formula	symmetry	case	theory	remark	result
BaOsCoO6 (barium osmium cobalt oxide)	P312	-	GGA-PBEsol	-	magnetic moment 0.11 μB/atom
Rb2ZnAsH (100) surface	P2_1/m	t_film = 13.4 Å	BEEF-vdW	-	ionization potential 2.63 eV
MnAu8Cu2	C2/m	(110) surface, 7.7 Å film	HSE	-	magnetic moment 0.43 μB/atom
Ca-Rh-Bi compound CaRhBi2	P4/nmm	Mg_Bi (8-fold site), 1/16 substitution	rev-vdW-DF2	-	density of states within about 0.4 eV of the Fermi level 0.588 states/eV per atom
TiNb3CN3 (11-20) surface	R3m	t_film = 6.2 Å	HSE03	doubtful: it includes the strain energy of another functional's geometry	surface energy 2.66 J/m2
Co-Ni compound Co2Ni7	P-31m	-	GGA-PBEsol	-	transverse speed of sound in a polycrystal 3.541 km/s; elastic Debye temperature 538.6 K
CaZnAs	C2/m	(100) surface, 9.8 Å film	HSE	doubtful: it includes the strain energy of another functional's geometry	surface energy 0.97 J/m2
Cr-Ir compound CrIr4	-	film, in (110) orientation,, ~8 Å thick ({210} of the parent cubic lattice), outermost Ir replaced by Au	r²SCAN	-	computed band gap 0.00 eV
Y-Pt-Au compound YPtAu2	I4/mmm	(100) slab, t_film = 6.1 Å	GGA-PBEsol	-	density of states within about 0.2 eV of the Fermi level 0.610 states/eV per atom
YFe4Ge2 (yttrium iron germanide)	P4_2/mnm	(100) slab, t_film = 10.7 Å	r²SCAN	-	density of states within about 0.2 eV of the Fermi level 0.776 states/eV per atom; spin polarisation near the Fermi level -17.64 %; largest spin moment on one atom 2.649 μB
YSc2N3 (yttrium scandium nitride)	P4/nmm	(100) slab, t_film = 6.5 Å	MS-PBEl	-	ionization potential 3.03 eV
YMn6Ge6 (yttrium manganese germanide)	P6/mmm	(10-11) slab, t_film = 7.7 Å	GGA-PBEsol	-	magnetic moment 1.00 μB/atom